Relaxed structures from a DFT study of a Si dangling bond (backed by two Si and one O) near the interface of HfSiO4 on Si(001)

They can include metastable forms and reference structures, such as a clean host or a free molecule. Learned potentials proposed many of the starting structures, and made any amorphous part.

A reaction's end (FH5Hf19O89Si123), relaxed in r2SCAN:
237
Lattice="10.8885 0 0 0 10.8885 0 -1.2979 0.0441 32.6726" pbc="T T T"
O 9.213 1.337 0.085
O 1.327 3.926 0.071
O 3.609 6.807 0.095
Si 0.341 5.211 0.427
Si 5.634 10.245 0.443
Si 4.815 5.741 0.464
Si 10.215 0.149 0.625
Si 8.133 2.459 0.599
Si 7.414 8.627 0.649
Si 2.589 7.937 0.747
Si 2.308 2.86 0.852
Si 9.377 4.142 1.683
Si 6.49 1.237 1.776
Si 6.452 6.833 1.802
Si 0.993 1.28 1.931
Si 3.874 9.523 1.881
Si 3.829 4.174 2.004
Si 9.094 9.537 2.001
Si 1.108 6.739 2.054
Si 7.917 5.443 3.063
Si 5.197 2.675 3.179
Si 10.593 2.764 3.23
Si 10.543 8.148 3.245
Si 2.451 10.865 3.217
Si 7.798 0.023 3.349
Si 5.134 8.122 3.296
Si 2.473 5.454 3.433
Si 6.583 4.07 4.504
Si 3.791 1.361 4.576
Si 9.224 1.411 4.609
Si 9.187 6.775 4.571
Si 1.079 9.504 4.575
Si 1.06 4.049 4.662
Si 3.822 6.827 4.728
Si 6.467 9.508 4.665
Si 10.611 0.013 5.921
Si 5.224 5.411 5.946
Si 2.438 2.691 5.981
Si 7.884 2.754 5.967
Si 10.565 5.44 5.958
Si 7.862 8.14 5.971
Si 2.416 8.189 6.008
Si 5.111 10.89 5.984
Si 1.069 1.34 7.342
Si 6.51 1.371 7.3
Si 3.82 4.074 7.297
Si 1.045 6.802 7.315
Si 9.249 9.529 7.282
Si 9.233 4.094 7.356
Si 6.526 6.782 7.359
Si 3.768 9.547 7.375
Si 2.44 5.445 8.639
Si 7.877 10.883 8.639
Si -0.289 2.719 8.695
Si 5.167 2.729 8.669
Si 7.885 5.442 8.734
Si -0.297 8.177 8.666
Si 5.146 8.16 8.701
Si 2.416 10.894 8.738
Si 9.207 1.349 10.029
Si 3.82 1.387 10.04
Si 1.103 4.096 10.025
Si 3.763 6.796 10.047
Si 6.537 9.532 10.038
Si 6.501 4.074 10.072
Si 9.248 6.836 10.054
Si 1.05 9.505 10.065
Si 5.18 0.021 11.388
Si 7.843 2.682 11.421
Si 2.49 2.768 11.392
Si -0.255 5.472 11.374
Si 5.133 5.454 11.412
Si 2.414 8.149 11.434
Si 7.882 8.176 11.428
Si -0.329 10.874 11.382
Si 1.096 1.363 12.629
Si 9.241 4.1 12.662
Si 3.825 9.541 12.72
Si 3.824 4.109 12.835
Si 1.063 6.79 12.83
Si 6.488 6.816 12.768
Si 9.224 9.544 12.81
Si 6.482 1.34 12.851
Si -0.234 2.742 13.928
Si 2.435 0.028 14.004
Si 7.849 5.387 14.044
Si 5.163 8.233 14.144
Si 5.149 2.733 14.244
Si 2.463 5.464 14.21
Si -0.326 8.161 14.171
Si 7.844 10.853 14.217
Si 9.313 1.44 15.297
Si 1.047 4.025 15.418
Si 9.081 6.811 15.435
Si 1.146 9.555 15.406
Si 3.66 1.369 15.505
Si 6.598 4.064 15.578
Si 3.852 6.861 15.555
Si 6.515 9.485 15.688
Si -0.133 0.187 16.611
Si -0.503 5.293 16.587
Si 5.62 5.865 16.718
Si 8.354 2.96 16.794
Si 2.732 8.52 16.825
Si 4.892 10.783 16.825
Si 2.008 2.437 16.886
Si 7.315 7.536 16.889
O 9.357 4.194 17.255
O 0.896 1.266 17.378
O 3.844 9.634 17.53
H 9.976 10.328 17.627
O 0.321 6.174 17.674
O 5.35 0.818 18.107
O 8.195 2.033 18.097
H 5.249 5.51 18.11
O 2.066 8.204 18.287
O 2.373 2.982 18.366
O 7.621 7.536 18.502
Hf 0.571 7.164 19.312
O 3.142 0.644 19.616
Si 4.775 1.001 19.603
O -0.32 0.452 19.834
O 9.904 8.565 19.768
Hf 3.185 9.417 19.887
Hf 8.831 1.722 19.952
Hf 1.506 2.098 19.974
O 9.8 5.887 20.004
O -0.124 3.264 20.143
O 4.144 7.734 20.096
O 5.082 2.448 20.226
O 4.324 5.048 20.247
O 7.503 0.386 20.297
O 1.933 6.249 20.326
O 1.262 9.216 20.343
O 8.312 3.637 20.442
Hf 8.233 7.294 20.365
Si -0.238 9.844 20.506
O 5.193 10.539 20.469
Si 9.701 4.389 20.717
Si 3.504 6.369 20.735
Si 4.233 3.62 21.002
O 2.692 3.169 21.088
O 7.589 8.992 21.273
Si 6.613 10.368 21.439
O 7.038 6.227 21.652
O 1.376 0.952 21.882
O 3.164 9.769 22.048
O 9.33 1.661 22.1
O -0.637 9.905 22.068
O 9.944 4.734 22.292
O 3.61 6.565 22.317
O 9.287 7.366 22.345
O 4.895 3.884 22.495
O 6.906 0.579 22.647
O 5.728 9.253 22.608
Si 2.657 0.301 22.709
O 3.821 1.362 22.923
Si 8.016 1.676 23.116
Si 9.652 6.039 23.218
Hf 7.338 8.01 23.198
Hf -0.192 0.397 23.311
Hf 6.551 5.042 23.319
Hf 4.121 8.194 23.314
O 7.351 3.127 23.353
O 5.729 6.972 23.895
O 2.056 8.016 23.988
O 8.242 5.91 24.055
O 1.843 10.908 24.098
Hf 4.55 2.703 24.195
O 0.037 6.186 24.177
O 8.898 0.999 24.346
O 7.828 9.149 24.665
Si 1.342 6.833 24.854
O 5.694 1.353 24.993
O -0.243 10.022 24.954
O 5.621 4.396 25.158
O 2.461 5.691 25.165
O 3.959 9.189 25.161
O 2.999 3.137 25.342
Hf 1.744 9.439 25.711
Hf 8.856 10.327 25.798
Si 2.54 4.441 26.191
O 0.98 7.679 26.189
Si 5.927 1.128 26.554
Si 4.531 9.275 26.681
O 7.467 0.737 26.9
O -1.042 1.187 26.932
O 1.08 4.364 26.924
O 5.112 10.726 27.014
O 5.642 8.168 27.082
Hf 5.718 4.446 27.2
O 1.224 10.65 27.194
O 5.612 2.517 27.289
O 3.61 4.678 27.418
O 8.969 9.182 27.41
O 3.165 9.135 27.523
O 7.629 4.759 27.734
Si 0.222 0.786 27.796
O 1.149 2.063 28.296
Hf 8.437 1.16 28.653
O 5.207 6.173 28.672
Si 5.778 7.694 28.651
Hf 0.601 4.179 28.763
O 3.6 0.866 28.86
O 9.588 3.263 28.86
Si 8.464 8.94 28.92
Si 8.658 4.653 28.98
O -0.914 5.669 29.044
O 7.354 7.75 29.044
O -0.545 0.346 29.183
Si 2.424 1.789 29.335
O 7.853 10.342 29.439
O 5.255 3.844 29.542
O 1.647 5.798 29.623
O 4.833 8.576 29.605
O 7.187 2.131 29.74
Hf 3.702 5.119 29.692
Hf 3.302 9.841 29.65
O 2.474 3.365 29.759
O -1.109 8.558 29.845
O 1.523 8.967 29.919
O 7.737 4.592 30.329
Si 6.56 3.437 30.416
Hf 0.225 7.139 30.391
O 1.797 0.763 30.5
Hf 0 10.246 30.901
H 1.906 1.251 31.417
O 3.946 5.323 31.618
O 3.849 10.331 31.561
F -0.188 1.208 31.705
O -0.821 6.107 31.711
O 6.123 3.172 31.945
H 6.608 8.285 31.971
O 0.51 8.494 32.068
O 9.316 10.111 32.072
O 2.123 2.151 32.482
H 3 2.553 32.478

A reaction's end (FH5Hf19O89Si123), relaxed in r2SCAN:
237
Lattice="10.8885 0 0 0 10.8885 0 -1.2979 0.0441 32.6726" pbc="T T T"
O 9.339 1.512 0.147
O 3.601 6.845 0.083
O 1.232 3.989 0.394
Si 4.842 5.805 0.414
Si 5.641 10.285 0.442
Si 8.157 2.555 0.625
Si 0.263 5.312 0.569
Si 7.459 8.696 0.631
Si 10.412 0.394 0.69
Si 2.558 7.967 0.713
Si 2.317 2.967 1.058
Si 6.521 1.286 1.751
Si 9.335 4.228 1.783
Si 6.471 6.906 1.786
Si 3.858 9.564 1.853
Si 9.223 9.624 1.883
Si 3.946 4.251 2.014
Si 1.138 6.82 2.119
Si 1.046 1.401 2.154
Si 7.891 5.531 3.119
Si 5.258 2.716 3.195
Si 7.88 0.072 3.282
Si 10.58 2.881 3.343
Si 5.138 8.18 3.279
Si 10.575 8.241 3.261
Si 2.504 10.886 3.287
Si 2.524 5.495 3.443
Si 6.6 4.122 4.549
Si 3.843 1.416 4.602
Si 9.233 1.453 4.642
Si 9.209 6.859 4.584
Si 1.104 9.555 4.627
Si 6.522 9.565 4.619
Si 1.101 4.137 4.717
Si 3.853 6.88 4.74
Si 5.175 0.048 5.979
Si 10.631 0.067 5.955
Si 2.469 2.738 6.003
Si 7.902 2.799 6
Si 5.237 5.46 5.975
Si 10.591 5.525 5.984
Si 2.445 8.227 6.035
Si 7.878 8.203 5.98
Si 6.537 1.415 7.33
Si 3.841 4.12 7.325
Si 9.267 9.578 7.304
Si 1.098 1.389 7.364
Si 9.266 4.146 7.366
Si 6.552 6.831 7.371
Si 1.071 6.858 7.352
Si 3.815 9.593 7.373
Si 2.451 0.043 8.742
Si 7.9 0.036 8.665
Si -0.263 2.766 8.713
Si 5.186 2.768 8.691
Si 2.457 5.483 8.666
Si 7.909 5.483 8.744
Si -0.279 8.225 8.69
Si 5.171 8.201 8.715
Si 9.233 1.389 10.045
Si 1.125 4.131 10.05
Si 3.842 1.421 10.057
Si 6.526 4.111 10.084
Si 3.787 6.834 10.061
Si 9.27 6.871 10.07
Si 1.08 9.546 10.077
Si 6.56 9.567 10.056
Si -0.304 0.019 11.394
Si 5.198 0.05 11.403
Si 7.863 2.714 11.435
Si 2.509 2.794 11.409
Si -0.239 5.504 11.391
Si 5.152 5.483 11.423
Si 2.433 8.179 11.447
Si 7.9 8.204 11.442
Si 1.118 1.388 12.645
Si 9.261 4.126 12.677
Si 3.844 9.568 12.733
Si 3.844 4.132 12.847
Si 1.082 6.816 12.842
Si 6.507 6.839 12.779
Si 9.246 9.57 12.817
Si 6.502 1.367 12.863
Si -0.218 2.762 13.94
Si 2.45 0.047 14.018
Si 7.861 5.404 14.054
Si 2.477 5.479 14.219
Si -0.311 8.182 14.18
Si 5.178 8.25 14.152
Si 7.861 10.872 14.224
Si 5.163 2.751 14.258
Si 9.331 1.456 15.304
Si 1.066 4.035 15.432
Si 9.097 6.824 15.44
Si 1.161 9.57 15.416
Si 3.677 1.38 15.519
Si 6.614 4.077 15.59
Si 3.865 6.873 15.557
Si 6.534 9.497 15.691
Si -0.121 0.198 16.62
Si -0.493 5.3 16.589
Si 5.631 5.878 16.722
Si 8.367 2.966 16.807
Si 2.743 8.521 16.83
Si 4.905 10.779 16.827
Si 2.023 2.443 16.904
Si 7.329 7.544 16.888
O 9.368 4.204 17.262
O 0.905 1.275 17.393
O 3.86 9.627 17.523
H 9.979 10.335 17.626
O 0.335 6.184 17.666
O 5.365 0.802 18.114
O 8.21 2.029 18.101
H 5.26 5.528 18.114
O 2.076 8.2 18.289
O 2.39 2.975 18.385
O 7.629 7.528 18.5
Hf 0.577 7.155 19.317
O 3.144 0.616 19.612
Si 4.776 0.974 19.605
O -0.319 0.428 19.835
O 9.902 8.545 19.764
Hf 3.191 9.391 19.905
Hf 8.831 1.696 19.962
Hf 1.508 2.066 19.979
O 9.81 5.862 19.995
O -0.12 3.236 20.138
O 4.152 7.706 20.083
O 5.082 2.424 20.219
O 4.318 5.019 20.228
O 7.499 0.36 20.296
O 1.937 6.23 20.32
O 1.26 9.189 20.344
O 8.319 3.615 20.444
Hf 8.237 7.263 20.362
Si -0.24 9.82 20.507
O 5.189 10.51 20.472
Si 9.711 4.365 20.711
Si 3.51 6.343 20.725
Si 4.229 3.595 20.988
O 2.691 3.14 21.095
O 7.585 8.959 21.266
Si 6.611 10.334 21.44
O 7.037 6.192 21.64
O 1.377 0.91 21.887
O 9.334 1.626 22.102
O 3.156 9.721 22.053
O -0.641 9.872 22.066
O 9.96 4.707 22.285
O 3.615 6.534 22.306
O 9.288 7.331 22.335
O 4.899 3.855 22.475
O 6.906 0.542 22.648
O 5.722 9.214 22.605
Si 2.655 0.255 22.716
O 3.828 1.31 22.897
Si 8.021 1.632 23.121
Si 9.654 6.007 23.214
Hf 7.331 7.963 23.184
Hf -0.188 0.353 23.319
O 7.368 3.091 23.35
Hf 6.555 4.995 23.309
Hf 4.124 8.149 23.327
O 5.727 6.926 23.891
O 8.24 5.872 24.041
O 2.068 7.952 24.01
O 1.852 10.868 24.113
Hf 4.524 2.67 24.163
O 0.028 6.157 24.184
O 8.901 0.934 24.342
O 7.826 9.091 24.649
Si 1.346 6.767 24.869
O -0.228 9.951 24.938
O 5.697 1.357 24.97
O 5.583 4.36 25.126
O 2.437 5.599 25.172
O 3.958 9.143 25.172
O 2.984 3.053 25.329
Hf 1.739 9.376 25.733
Hf 8.871 10.24 25.793
Si 2.495 4.34 26.195
O 0.993 7.612 26.207
Si 5.935 1.102 26.522
Si 4.532 9.268 26.689
O 7.443 0.601 26.859
O -1.057 1.086 26.899
O 1.06 4.24 26.928
O 5.03 10.761 26.979
O 5.666 8.19 27.101
Hf 5.673 4.436 27.161
O 5.763 2.498 27.295
O 1.117 10.458 27.288
O 3.582 4.577 27.414
O 8.962 9.08 27.396
O 3.174 9.102 27.539
O 7.54 4.953 27.633
Si 0.184 0.707 27.805
O 1.159 1.946 28.272
O 9.411 3.27 28.526
Hf 8.374 1.105 28.611
O 5.111 6.149 28.64
Si 5.764 7.641 28.652
Hf 0.51 4.027 28.778
Si 8.591 4.68 28.82
Si 8.44 8.863 28.901
O 3.614 0.787 28.974
O -0.944 5.625 29.031
O 7.346 7.659 29.051
O -0.644 0.342 29.191
Si 2.36 1.632 29.427
O 7.819 10.263 29.412
O 5.275 3.8 29.528
O 1.582 5.641 29.646
O 4.878 8.561 29.623
Hf 3.649 4.984 29.673
Hf 3.308 9.76 29.672
O 7.215 2.047 29.833
O 2.473 3.226 29.779
O -1.118 8.495 29.835
O 1.584 8.686 29.935
O 7.759 4.544 30.222
O 1.64 0.533 30.421
Si 6.582 3.405 30.397
Hf 0.176 6.976 30.381
O -0.069 2.969 30.639
Hf 0.168 10.063 30.691
H -0.888 3.167 31.109
H 0.604 2.75 31.308
O 3.935 5.354 31.58
O 3.846 10.272 31.574
O -0.885 6.023 31.759
H 6.59 8.335 31.937
O 6.193 3.263 31.957
O 0.372 8.425 32.067
O -0.938 10.861 32.068
F 1.724 2.307 32.433

A reaction's end (FH5Hf19O89Si123), relaxed in r2SCAN:
237
Lattice="10.8885 0 0 0 10.8885 0 -1.2979 0.0441 32.6726" pbc="T T T"
O 9.277 1.438 0.14
O 3.604 6.831 0.074
O 1.258 3.905 0.151
Si 4.83 5.782 0.43
Si 5.61 10.227 0.424
Si 0.284 5.204 0.472
Si 8.141 2.52 0.634
Si 7.439 8.659 0.623
Si 10.377 0.365 0.709
Si 2.548 7.932 0.714
Si 2.285 2.922 0.974
Si 6.485 1.25 1.731
Si 9.35 4.185 1.763
Si 6.459 6.879 1.793
Si 3.832 9.54 1.855
Si 9.198 9.585 1.883
Si 3.876 4.227 1.998
Si 1.003 1.416 2.146
Si 1.109 6.741 2.063
Si 7.897 5.499 3.099
Si 5.217 2.696 3.164
Si 10.563 8.185 3.228
Si 7.853 0.048 3.27
Si 5.123 8.161 3.28
Si 2.472 10.886 3.263
Si 10.557 2.869 3.358
Si 2.501 5.482 3.438
Si 6.578 4.095 4.518
Si 3.82 1.399 4.589
Si 9.204 1.432 4.634
Si 9.196 6.831 4.575
Si 1.084 9.528 4.593
Si 6.503 9.548 4.616
Si 1.086 4.124 4.72
Si 3.832 6.865 4.734
Si 10.612 0.041 5.932
Si 5.153 0.034 5.97
Si 2.455 2.722 5.998
Si 7.874 2.782 5.988
Si 5.223 5.44 5.956
Si 10.575 5.508 5.984
Si 2.425 8.217 6.022
Si 7.865 8.184 5.968
Si 1.078 1.367 7.348
Si 6.515 1.401 7.324
Si 3.829 4.106 7.316
Si 1.055 6.849 7.345
Si 9.251 9.561 7.294
Si 9.243 4.127 7.356
Si 6.536 6.813 7.357
Si 3.795 9.581 7.364
Si 2.434 0.032 8.734
Si 7.885 0.025 8.655
Si -0.281 2.749 8.699
Si 5.171 2.757 8.688
Si 2.445 5.474 8.655
Si 7.893 5.471 8.735
Si -0.293 8.216 8.685
Si 5.156 8.188 8.703
Si 9.218 1.379 10.037
Si 1.109 4.12 10.036
Si 6.545 9.556 10.046
Si 3.824 1.412 10.051
Si 6.512 4.102 10.08
Si 3.774 6.825 10.054
Si 9.255 6.861 10.062
Si 1.065 9.537 10.072
Si 5.186 0.043 11.395
Si 7.851 2.708 11.429
Si 2.494 2.789 11.402
Si -0.251 5.495 11.382
Si 5.141 5.478 11.419
Si 2.421 8.173 11.441
Si 7.888 8.198 11.435
Si -0.317 10.902 11.389
Si 1.104 1.385 12.641
Si 9.249 4.121 12.672
Si 3.832 9.563 12.728
Si 3.831 4.129 12.841
Si 1.07 6.811 12.835
Si 6.495 6.837 12.775
Si 9.233 9.565 12.813
Si 6.49 1.361 12.856
Si -0.229 2.761 13.937
Si 2.44 0.046 14.013
Si 7.854 5.405 14.051
Si 5.168 8.25 14.149
Si 2.468 5.48 14.215
Si -0.321 8.179 14.176
Si 7.85 10.87 14.22
Si 5.153 2.75 14.251
Si 9.32 1.455 15.302
Si 1.055 4.039 15.427
Si 9.088 6.826 15.44
Si 1.152 9.57 15.412
Si 3.667 1.382 15.513
Si 6.604 4.078 15.585
Si 3.857 6.875 15.557
Si 6.523 9.498 15.692
Si -0.129 0.2 16.617
Si -0.5 5.304 16.591
Si 5.624 5.88 16.722
Si 8.358 2.971 16.802
Si 2.736 8.527 16.828
Si 4.897 10.789 16.828
Si 2.015 2.448 16.895
Si 7.321 7.548 16.892
O 9.361 4.206 17.26
O 0.9 1.279 17.386
O 3.85 9.639 17.53
H 9.978 10.34 17.631
O 0.325 6.185 17.675
O 5.357 0.818 18.112
O 8.201 2.038 18.101
H 5.252 5.527 18.114
O 2.072 8.207 18.29
O 2.381 2.986 18.376
O 7.624 7.54 18.505
Hf 0.576 7.167 19.317
O 3.144 0.638 19.618
Si 4.777 0.994 19.607
O -0.32 0.449 19.839
O 9.905 8.562 19.772
Hf 3.189 9.411 19.894
Hf 8.83 1.717 19.958
Hf 1.51 2.092 19.978
O 9.805 5.882 20.004
O -0.124 3.256 20.141
O 4.148 7.727 20.093
O 5.085 2.442 20.227
O 4.323 5.04 20.239
O 7.502 0.38 20.299
O 1.936 6.247 20.327
O 1.262 9.212 20.344
O 8.312 3.634 20.443
Hf 8.236 7.286 20.367
Si -0.238 9.84 20.509
O 5.193 10.53 20.471
Si 9.704 4.383 20.715
Si 3.509 6.361 20.733
Si 4.234 3.615 21.001
O 2.694 3.163 21.093
O 7.597 8.984 21.275
Si 6.615 10.355 21.44
O 7.039 6.221 21.653
O 1.382 0.942 21.886
O 9.326 1.658 22.106
O 3.162 9.751 22.05
O -0.636 9.902 22.071
O 9.945 4.721 22.29
O 3.62 6.552 22.314
O 9.291 7.354 22.349
O 4.902 3.877 22.487
O 5.731 9.236 22.602
Si 2.662 0.287 22.713
O 6.908 0.561 22.652
O 3.84 1.336 22.905
Si 8.013 1.66 23.123
Si 9.655 6.024 23.219
Hf 7.343 7.999 23.199
Hf -0.186 0.391 23.315
Hf 6.544 5.038 23.323
Hf 4.125 8.181 23.314
O 7.319 3.097 23.369
O 5.733 6.958 23.899
O 2.072 7.984 24.005
O 8.244 5.891 24.053
O 1.85 10.895 24.103
Hf 4.596 2.661 24.177
O 0.045 6.163 24.172
O 8.901 0.989 24.352
O 7.833 9.137 24.665
Si 1.347 6.8 24.864
O -0.238 10.007 24.945
O 5.688 1.285 25.011
O 3.972 9.199 25.146
O 5.624 4.371 25.158
O 2.458 5.653 25.182
O 3.03 3.096 25.297
Hf 1.739 9.411 25.717
Hf 8.865 10.314 25.798
Si 2.545 4.372 26.172
O 0.966 7.652 26.188
Si 5.91 1.078 26.575
Si 4.536 9.242 26.668
O 7.449 0.673 26.918
O -1.049 1.158 26.948
O 1.076 4.248 26.876
O 5.666 8.14 27.036
O 5.074 10.698 27.067
Hf 5.716 4.404 27.197
O 1.174 10.564 27.233
O 5.617 2.471 27.306
O 3.594 4.597 27.418
O 8.986 9.16 27.403
O 3.168 9.053 27.5
O 7.641 4.71 27.685
Si 0.212 0.751 27.822
O 1.143 1.981 28.385
O 5.194 6.122 28.611
Si 5.809 7.624 28.592
Hf 8.405 1.099 28.674
Hf 0.615 4.076 28.722
O 9.579 3.21 28.845
Si 8.663 4.607 28.935
Si 8.466 8.883 28.897
O 3.477 0.739 28.968
O -0.908 5.62 29.012
O 7.389 7.661 28.981
O -0.603 0.293 29.189
O 5.28 3.817 29.539
O 7.834 10.261 29.459
Si 2.364 1.686 29.57
O 1.628 5.716 29.604
O 4.915 8.53 29.565
Hf 3.339 9.712 29.633
Hf 3.688 5.027 29.683
O 7.199 2.085 29.806
O 2.39 3.331 29.781
O -1.107 8.496 29.833
O 1.584 8.751 29.895
O 7.749 4.583 30.279
Si 6.583 3.428 30.427
Hf 0.178 6.981 30.367
O 1.545 0.686 30.604
Hf 0.167 10.061 30.721
F 3.905 2.025 31.291
O 3.951 5.363 31.587
O 3.787 10.149 31.56
O -0.895 6.026 31.712
H 6.573 8.29 31.931
H 1.574 1.417 32.009
H 3.213 2.178 31.984
O 6.224 3.296 31.986
O 0.394 8.401 32.044
O -0.955 10.824 32.096
O 1.949 2.092 32.627

A reaction's end (FH5Hf19O89Si123), relaxed in HSE06:
237
Lattice="10.8885 0 0 0 10.8885 0 -1.2979 0.0441 32.6726" pbc="T T T"
O 3.602 6.84 0.117
O 9.339 1.502 0.176
O 1.216 3.983 0.43
Si 4.839 5.8 0.433
Si 5.636 10.279 0.464
Si 8.158 2.546 0.639
Si 0.256 5.311 0.593
Si 10.41 0.383 0.715
Si 2.556 7.961 0.731
Si 7.45 8.695 0.665
Si 2.307 2.968 1.087
Si 6.519 1.28 1.766
Si 9.33 4.222 1.8
Si 6.465 6.901 1.808
Si 3.855 9.556 1.873
Si 9.215 9.622 1.911
Si 3.942 4.25 2.034
Si 1.134 6.819 2.137
Si 1.04 1.395 2.177
Si 7.888 5.526 3.133
Si 5.256 2.711 3.207
Si 7.874 0.07 3.3
Si 5.134 8.174 3.296
Si 10.57 8.238 3.28
Si 2.503 10.881 3.303
Si 10.574 2.878 3.358
Si 2.521 5.494 3.459
Si 3.842 1.412 4.612
Si 6.597 4.117 4.559
Si 9.205 6.853 4.597
Si 1.101 9.551 4.64
Si 6.518 9.56 4.631
Si 9.229 1.451 4.655
Si 1.098 4.134 4.728
Si 3.85 6.878 4.755
Si 5.172 0.044 5.987
Si 10.629 0.065 5.961
Si 2.467 2.734 6.009
Si 7.899 2.797 6.01
Si 5.235 5.455 5.981
Si 10.588 5.521 5.992
Si 2.442 8.224 6.045
Si 7.875 8.2 5.988
Si 6.534 1.411 7.334
Si 3.839 4.117 7.328
Si 9.265 9.574 7.307
Si 1.095 1.385 7.367
Si 9.264 4.143 7.372
Si 6.55 6.826 7.375
Si 1.068 6.854 7.357
Si 3.812 9.591 7.378
Si 2.448 0.041 8.743
Si 7.899 0.033 8.664
Si -0.264 2.762 8.712
Si 5.184 2.765 8.691
Si 2.456 5.48 8.665
Si 7.907 5.48 8.745
Si -0.281 8.223 8.69
Si 5.169 8.197 8.715
Si 9.232 1.386 10.041
Si 1.124 4.127 10.045
Si 3.839 1.419 10.054
Si 6.525 4.107 10.082
Si 3.785 6.831 10.057
Si 9.269 6.869 10.066
Si 1.078 9.543 10.075
Si 6.559 9.563 10.051
Si -0.306 0.017 11.387
Si 5.198 0.048 11.392
Si 7.862 2.71 11.428
Si 2.508 2.793 11.403
Si -0.239 5.5 11.38
Si 5.151 5.481 11.415
Si 2.432 8.177 11.44
Si 7.899 8.201 11.434
Si 1.116 1.386 12.636
Si 9.261 4.125 12.663
Si 3.845 9.566 12.72
Si 3.845 4.131 12.836
Si 1.082 6.811 12.829
Si 6.506 6.837 12.768
Si 9.243 9.567 12.806
Si 6.499 1.363 12.851
Si -0.22 2.762 13.925
Si 2.454 0.046 14.001
Si 7.862 5.402 14.038
Si 5.18 8.249 14.136
Si 5.164 2.75 14.243
Si 2.478 5.479 14.204
Si -0.312 8.177 14.159
Si 7.854 10.866 14.209
Si 9.323 1.452 15.282
Si 1.067 4.035 15.414
Si 9.096 6.823 15.419
Si 1.164 9.562 15.386
Si 3.68 1.381 15.502
Si 3.869 6.875 15.536
Si 6.619 4.075 15.57
Si 6.531 9.491 15.678
Si -0.122 0.189 16.578
Si -0.492 5.3 16.566
Si 5.637 5.879 16.695
Si 8.37 2.963 16.79
Si 2.746 8.524 16.81
Si 4.903 10.78 16.814
Si 2.017 2.435 16.878
Si 7.335 7.541 16.873
O 9.369 4.202 17.225
O 0.909 1.261 17.334
O 3.854 9.633 17.503
H 9.991 10.331 17.596
O 0.321 6.183 17.652
O 5.36 0.795 18.105
O 8.22 2.042 18.093
H 5.256 5.523 18.083
O 2.08 8.2 18.266
O 2.366 2.957 18.364
O 7.643 7.525 18.48
Hf 0.589 7.155 19.294
O 3.154 0.624 19.611
Si 4.784 0.978 19.598
O -0.321 0.429 19.822
O 9.916 8.543 19.755
Hf 3.199 9.399 19.895
Hf 8.833 1.702 19.956
Hf 1.522 2.08 19.985
O 9.82 5.865 19.992
O -0.113 3.237 20.143
O 4.154 7.713 20.058
O 5.086 2.431 20.206
O 4.334 5.03 20.227
O 7.496 0.373 20.296
O 1.953 6.237 20.296
Hf 8.247 7.269 20.349
O 1.268 9.196 20.319
O 8.334 3.621 20.44
Si -0.23 9.823 20.491
O 5.195 10.519 20.468
Si 9.722 4.371 20.709
Si 3.519 6.356 20.709
Si 4.245 3.605 20.982
O 2.708 3.155 21.085
O 7.586 8.962 21.254
Si 6.618 10.339 21.434
O 7.056 6.202 21.639
O 1.383 0.919 21.881
O 3.161 9.731 22.047
O -0.622 9.876 22.049
O 9.334 1.623 22.098
O 9.968 4.715 22.279
O 3.621 6.565 22.286
O 9.292 7.336 22.325
O 4.911 3.857 22.47
O 6.917 0.538 22.648
O 5.732 9.218 22.599
Si 2.656 0.262 22.711
O 3.818 1.321 22.908
Si 8.026 1.632 23.118
Si 9.661 6.016 23.203
Hf 7.34 7.968 23.173
Hf -0.187 0.353 23.309
O 7.372 3.087 23.346
Hf 6.569 4.998 23.304
Hf 4.133 8.159 23.33
O 5.736 6.929 23.874
O 8.251 5.879 24.032
O 2.084 7.95 24.021
O 1.844 10.866 24.098
Hf 4.526 2.68 24.166
O 0.037 6.166 24.167
O 8.909 0.938 24.337
O 7.848 9.082 24.646
Si 1.344 6.772 24.871
O -0.231 9.966 24.934
O 5.686 1.362 24.978
O 5.595 4.364 25.121
O 2.426 5.605 25.189
O 3.954 9.151 25.182
O 2.991 3.071 25.333
Hf 1.732 9.383 25.727
Hf 8.868 10.245 25.793
Si 2.497 4.345 26.207
O 0.978 7.623 26.196
Si 5.93 1.106 26.527
Si 4.519 9.278 26.701
O 7.438 0.607 26.863
O -1.066 1.085 26.918
O 1.07 4.231 26.945
O 5.029 10.765 26.987
O 5.643 8.192 27.112
Hf 5.677 4.44 27.162
O 5.757 2.505 27.292
O 1.112 10.474 27.271
O 3.589 4.583 27.419
O 8.957 9.096 27.407
O 3.162 9.118 27.547
O 7.544 4.94 27.647
Si 0.18 0.705 27.816
O 1.15 1.941 28.292
O 9.415 3.263 28.543
Hf 8.373 1.099 28.617
O 5.112 6.147 28.649
Si 5.751 7.643 28.66
Hf 0.511 4.023 28.791
Si 8.592 4.667 28.833
Si 8.436 8.867 28.908
O 3.604 0.782 28.998
O -0.946 5.611 29.049
O 7.333 7.673 29.051
O -0.643 0.332 29.198
Si 2.35 1.626 29.444
O 7.823 10.264 29.427
O 5.276 3.804 29.547
O 4.86 8.552 29.632
Hf 3.65 4.98 29.69
O 1.577 5.637 29.663
Hf 3.3 9.76 29.696
O 7.209 2.047 29.829
O 2.471 3.221 29.782
O -1.126 8.487 29.846
O 1.571 8.692 29.948
O 7.759 4.534 30.232
O 1.633 0.525 30.434
Si 6.584 3.397 30.407
Hf 0.166 6.968 30.398
O -0.062 2.985 30.663
Hf 0.156 10.056 30.707
H -0.875 3.197 31.13
H 0.609 2.765 31.33
O 3.924 5.351 31.599
O 3.843 10.265 31.599
O -0.884 6.018 31.784
O 6.205 3.249 31.967
H 6.585 8.335 31.973
O 0.378 8.413 32.078
O -0.942 10.84 32.098
F 1.708 2.317 32.457
